Simulation summary

Within r2SCAN+rVV10, Zr(NMe2)4 adsorbed on amorphous Si3N4 with 4.3 NH2 and 4.3 NH per nm² (molecular adsorption, coverage 0.86 nm⁻²) (remark: partly dissociated, with a bond stretched by over 18%; one small patch, and a learned potential made the glass; the surface is metastable, as it has a lower form; a bond of the surface opens) is found to have a shortest bond from adsorbate Zr to surface N of 2.40 Å, a shortest bond from adsorbate N to surface Si of 1.82 Å, a largest Zr-N bond length change, adsorbed minus free molecule of 0.388 Å, a largest C-N bond length change, adsorbed minus free molecule of 0.040 Å and a largest C-H bond length change, adsorbed minus free molecule of -0.012 Å.